Simulation summary

| formula | symmetry | functional | remark | result |
|---|---|---|---|---|
| FrPaCl6 | R-3m | r2SCAN+rVV10 | - | minimum Pa–Cl interatomic distance 2.55 angstrom; minimum Fr–Cl interatomic distance 3.94 angstrom |
| UCu5 | F-43m | r2SCAN meta-GGA | - | average volume per atom 14.4 Å³/atom |
| Sc2Ga2Al3 | C2/m | r2SCAN meta-GGA | - | C44 82.1 GPa; C55 55.8 GPa; C66 62.7 GPa; C15 3.1 GPa; C25 0.0 GPa; C35 -2.2 GPa |
| K2CaThO4 | P2/m | r2SCAN meta-GGA | - | conduction-band density-of-states effective mass 0.73 m0; CB effective density of states at 300 K 1.6e+19 cm^-3; energy separation to the next conduction band 0.16 eV; hole effective mass mh* 2.4 m0; valence-band density-of-states effective mass 3.0 m0; effective density of states in the valence band at 300 K 1.3e+20 cm^-3 |
| LaPd4Cu2 | I4/mmm | r2SCAN meta-GGA | - | magnitude of CQ(Pd) 170 MHz; position of the highest-frequency peak in the palladium NQR spectrum 50.3 MHz; electric field gradient Vzz at Cu -0.20 ×10²¹ V/m²; EFG asymmetry parameter η at the Cu site 0.01; magnitude of CQ(Cu) 1.06 MHz; position of the highest-frequency peak in the copper NQR spectrum 0.532 MHz |
| Rb3Ac3NpSe8 | R-3m | HSE06 hybrid DFT | - | calculated energy gap 2.53 eV |
| LaMnC | P-1 | r2SCAN meta-GGA | - | C 2p orbital occupancy per atom 3.3; mean energy of the filled carbon 2p states measured from the Fermi level -3.51 eV |
| Ba4Mg3In2 | C2/m | r2SCAN meta-GGA | - | average volume per atom 39.1 Å³/atom |
| RbKAgI3 | P21/m | r2SCAN+rVV10 | - | minimum Ag–I interatomic distance 2.85 angstrom; minimum K–I interatomic distance 3.41 angstrom; minimum Rb–I interatomic distance 3.57 angstrom |
| Mg2Ni | I4/mmm | r2SCAN meta-GGA | - | net magnetic moment μ 0.11 Bohr magnetons per atom |
| Ba4Mg3Zn | P4/mmm | r2SCAN meta-GGA | - | Ba 5p orbital occupancy per atom 6.0; mean energy of the filled barium 5p states measured from the Fermi level -14.21 eV; Zn 3d orbital occupancy per atom 10; mean energy of the filled zinc 3d states measured from the Fermi level -7.15 eV |
| Ag4Au3Sn | Immm | r2SCAN meta-GGA | - | imaginary part of the dielectric constant due to interband transitions at 3 eV 6.4; imaginary part of the dielectric constant due to interband transitions at 5 eV 4.2 |
| RbNdTe2 | R-3m | HSE06 hybrid DFT | 4f levels left out | calculated Eg (direct) 2.69 eV; calculated band gap in the presence of spin-orbit coupling 1.62 eV; calculated lowest direct bandgap including spin-orbit interaction 2.48 eV |
| MgPd7Sb2 | I4/mmm | r2SCAN meta-GGA | - | density of states at the Fermi level with spin-orbit coupling 0.29 per eV per atom |
| CsScVI6 | P312 | HSE06 hybrid DFT | - | calculated Eg (direct) 3.06 eV; calculated band gap in the presence of spin-orbit coupling 2.96 eV |
| Y3TiPd12 | P4/mmm | r2SCAN meta-GGA | - | D(EF) 0.30 per eV per atom |